Calculated properties

Within OFR2, monoclinic ordered Zr₀.₆Ti₀.₄O [C2/m] (remark: doubtful: it includes the strain energy of another functional's geometry) is found to have an energy of mixing from TiO and ZrO in the C2/m structure of 26.69 meV/atom.